First-principles data

Compound, Space group, System, Functional, Remark, Result
wurtzite AlN, P63mc, "N on Al's site, net spin 1 μB at charge +3 and 0 μB at charge +2, in a metastable form at charge +2", r²SCAN, one charge would lose its carrier to a band, configuration coordinate displacement ΔQ for the +3/+2 transition 4.09 amu^½ Å; maximum atomic displacement between charge states +3 and +2 0.62 Å
Re (rhenium), No. 194, "growth-type intrinsic stacking fault (I1) on (0001), in-plane biaxial strain of +2% (positive = tensile)", RPBE on r2SCAN geometries, not checked against measurements, fault energy per unit area 45.0 mJ/m²
CHCCHCHC adsorbed on the N-terminated (10-11) surface of ε-TaN, -, -, RPBE//rev-vdW-DF2, the same calculation in rev-vdW-DF2 missed its lab check, "E_f (vs. CH4(g), H2(g)) 6.39 eV"
"In-Ga-Zn oxide (amorphous, 5:1:3 metal atomic ratio)", -, "O atom (neighbours In at 2.06 Å (which has 6 O), In at 2.07 Å (5 O), In at 2.08 Å (5 O)), pristine structure from quench run 3, 1 eV line broadening, absolute energy scale set by the measured peak of ZnO", r2SCAN with a full core hole, such values missed their lab check; a learned potential made the glass, "onset energy of the oxygen K-edge NEXAFS spectrum at the 0.25 Mb level 531.59 eV; O K-edge XAS intensity-weighted average energy (IWAE, 528–548 eV) 538.14 eV; O K-edge XAS peak position (1st of 3 peaks) 533.2 eV; E_peak (O K-edge XAS, 2nd of 3 peaks) 535.4 eV; energy position of peak 3 of 3 in the O K-edge absorption spectrum 539.7 eV"
transition state of the gas-phase reaction HfCp2Cl2 + HOSiH2OSiH2OH → Hf(OSiH2OSiH2OH)Cp2Cl + HCl, -, singlet path; second reactant: a molecular model of a pair of neighbouring silanols; surface modeled: silica, ωB97X-D3(BJ), -, magnitude of ν_imag 77 cm-1; total Hirshfeld charge of the reactant 1 fragment 0.04 e
ScSi (scandium monosilicide), No. 63, Sc excess of 0.2 at.%, r2SCAN + transition-state theory with r2SCAN vibrations, this method missed its lab check on diffusion in compounds; a lower path may exist, "activation energy for net-transport (non-tracer) diffusion of Si along the c axis at 300 °C 1.14 eV; log10 D_Si (cm²/s) at 100 °C, ∥ c, net transport, not tracer -18.2; log10 D_Si (cm²/s) at 300 °C, ∥ c, net transport, not tracer -12.9; log10 D_Si (cm²/s) at 400 °C, ∥ c, net transport, not tracer -11.4; pre-exponential factor of the net-transport (non-tracer) diffusion coefficient of Si along the c axis 0.001 cm²/s; activation volume ΔV* of the net-transport diffusion coefficient of Si along c (not the tracer coefficient) 0.40 atomic volumes"
amorphous Ga-Zn mixed oxide with a molar Ga-to-Zn ratio of 1:5, -, "O atom (neighbours Ga at 1.86 Å (which has 3 O), Zn at 2.01 Å (4 O), Zn at 2.04 Å (4 O), Zn at 2.05 Å (4 O); 2.9 Å from the defect) at an O vacancy (charge +1; the missing O was bonded to 2 Ga and 1 Zn; nearest metals Ga at 1.6 Å, Zn at 2.0 Å, Ga at 2.9 Å, Zn at 3.0 Å and Ga at 3.4 Å)", LAK on r2SCAN geometries, a learned potential made the glass; this form is never the stable one in HSE06, s-orbital spin population in the atom's PAW sphere 0.006 electrons; atomic p spin population (PAW sphere) 0.061 electrons
clean Si(001)-(2×1) whose top two atomic layers are Ge, -, "reaction GeH4(g) → GeH3* + H* (dissociative adsorption) at the two atoms of one dimer (bare Ge and bare Ge), A = 2.36 nm² per surface cell", r2SCAN+rVV10, -, "d(Ge–Ge) at the TS (bond formed) 2.86 Å; R(H-Ge) in the transition-state geometry, new bond 1.66 Å; d(Ge–H) at the TS (bond cleaved) 1.88 Å; lower bound on the imaginary vibrational wavenumber of the transition state 333 cm-1"
beta-trisilicon tetranitride, -, "iron substitutional on silicon (FeSi), charge +1, spin 5/2, about Cs symmetry, nucleus: N with 2 Si at 1.70 to 1.72 Å and 1 Fe at 1.84 Å, 1.84 Å from the atom with the most spin, mean of 2 alike", HSE, a state with opposed spins is lower; not HSE06's ground state, ¹⁴N A-tensor eigenvalue of smallest magnitude 1.52 MHz; nitrogen-14 hyperfine interaction tensor eigenvalue with the middle absolute value 2.01 MHz; ¹⁴N HFC tensor principal value of greatest magnitude 5.30 MHz; part of the ¹⁴N hyperfine constant a_iso due to core-electron spin polarization -1.20 MHz
the gas-phase dissociative ionization e⁻ + SnMe3(tBu) → SnMe2(tBu) + CH3⁺ + 2 e⁻, -, -, r2SCAN-D4//ωB97X-D3(BJ), not checked against measurements, "Eth (thermochemical, 0 K) 12.81 eV"
NbRh, No. 51, -, LAK, not checked against measurements; the lattice has imaginary phonons at 295 K in one or more functionals, Fermi surface area (both spin channels included) 37.1 Å⁻²; mean Fermi velocity vF 5.02 ×10⁵ m/s; density of states at the Fermi level 0.792 states/(eV atom)
"loss of one H atom from adsorbed SiH3N(CH3)2 to the surface, forming SiH2N(CH3)2* and H*, on Si-terminated CoSi2(111)", -, -, harmonic transition-state theory on r2SCAN+rVV10//rev-vdW-DF2, the same calculation in rev-vdW-DF2 missed its lab check on barriers; the saddle is mainly another motion than the bond's breaking, "log10 k_fwd (s⁻¹) at 200 °C 9.5; log10 k_fwd (s⁻¹) at 300 °C 10.0; log10 k_fwd (s⁻¹) at 400 °C 10.4; log10(k_rev/s⁻¹) at 300 °C, per site at unit coverages -1.9; log10 of the reactive uptake coefficient per gas-surface collision at T = 300 °C 0.0"
free pair of neutral gallium and lead atoms, -, "lowest electronic state found, unrestricted calculation", scalar-relativistic r2SCAN, -, spin-squared expectation value ⟨S²⟩ at 1.4 Å 0.76; spin-squared expectation value ⟨S²⟩ at 1.5 Å 0.76; spin-squared expectation value ⟨S²⟩ at 1.6 Å 0.76; spin-squared expectation value ⟨S²⟩ at 1.8 Å 0.76; spin-squared expectation value ⟨S²⟩ at 2 Å 0.76; spin-squared expectation value ⟨S²⟩ at 2.2 Å 3.76
Ir(CO) adsorbate on Ir(211), -, -, RPBE//rev-vdW-DF2, the same calculation in rev-vdW-DF2 missed its lab check, "formation energy relative to Ir(s), CH4(g), H2O(g) and H2(g) 1.05 eV"
InGaZnO4 with an amorphous structure, -, "O atom (bonded to 2 In, 1 Ga and 1 Zn at 1.93 to 2.20 Å), no defects, quench #7", r2SCAN with semicore states, such values missed their lab check; a learned potential made the glass, ¹⁷O C_Q 2.70 MHz
gaseous ZrCl3(NC4H8)⁺, -, "doublet, cation of: trichloro(pyrrolidino)zirconium", ωB97X-D3(BJ), -, zero-point energy EZP 3.319 eV
Pt 3-atom cluster supported on TiN(111) with a complete O layer occupying the next layer of N sites, -, "minimum-energy configuration found, non-reacted with the surface", GGA-PBEsol, the same calculation in r2SCAN+rVV10 missed its lab check; a much lower form may have been missed; rests on an intact structure that is metastable against reacting with the surface; an idealized termination, "Eb/n relative to isolated adatoms (positive = attractive) 1.62 eV; adatom detachment energy (one atom, final state an isolated adatom) 3.16 eV; excess energy per atom relative to the bulk metal 2.76 eV"
complex between the products PtCl(CO)2 and HCl of the gas-phase PtCl2(CO)2 + H abstraction reaction, -, doublet state, ωB97M-V//ωB97X-D3(BJ), not checked against measurements; strong spin-orbit coupling is left out, "H_rel (298 K, separated reactants as zero) -127.5 kJ/mol"
adsorbate-free Al (111) facet, -, "C atom (bonded to 2 H, C and S) of intact adsorbed EtSH, adsorption density 0.91 nm⁻²", PBEsol ΔSCF on r2SCAN+rVV10 geometries, "its lab check passed, but had no case like this", "C 1s binding energy (referenced to the Fermi level, calibrated to one measured line) 285.82 eV"
gas-phase dissociative ionization e⁻ + MeNHNH2 → CH3NNH2⁺ + H + 2 e⁻, -, parent molecule: methylhydrazine, ωB97M-V//ωB97X-D3(BJ), -, "Eth (thermochemical, 0 K) 10.28 eV"
the gas-phase dissociative ionization e⁻ + SbO(OH)2 → Sb(OH)2⁺ + O + 2 e⁻, -, -, PBE0-D3(BJ)//ωB97X-D3(BJ), not checked against measurements, "Eth (thermochemical, 0 K) 10.66 eV"
gas-phase reaction Fe(vtms)(CO)4 → Fe(vtms)(CO)3 + CO, -, vtms: vinyltrimethylsilane, a collision-limit estimate on PBE0-D3(BJ), not checked against measurements; a ground state's spin is unsure, log10 of the upper limit to the high-pressure-limit rate constant (s⁻¹) at 200 °C 2.8; log10 of the upper limit to the high-pressure-limit rate constant (s⁻¹) at 300 °C 5.4; log10 of the upper limit to the high-pressure-limit rate constant (s⁻¹) at 400 °C 7.2
HfZrO4 (hafnium zirconate), No. 7, "complex of an aluminum substitutional on hafnium and a nitrogen substitutional on oxygen (AlHf–NO), alloy with ordered site occupancies, energetically preferred defect structure taken separately for each charge", r²SCAN, the supercell may bias an open shell's anisotropy; not checked against measurements, "algebraically smallest eigenvalue of Pij, the elastic dipole tensor, in the +3 charge state with EF at the valence-band edge (positive if the crystal expands) -0.8 eV; P2 (principal elastic dipole components ordered P1 ≤ P2 ≤ P3, positive = expansive), q = +3, EF = E_VBM 3.0 eV; highest principal component of the elastic dipole tensor, P_max (charge state +3, Fermi level at the valence band maximum, positive for expansion of the host) 7.9 eV"
TiSi2 (titanium disilicide), No. 70, "indium substitutional on titanium (InTi), lattice parameters ordered a < b < c", r²SCAN, -, "point-defect relaxation volume from a 192-site supercell calculation 10.7 Å3; minimum interatomic distance between the defect atom and Si 2.72 Å; Q_Bader(In), defect atom 0.36 e"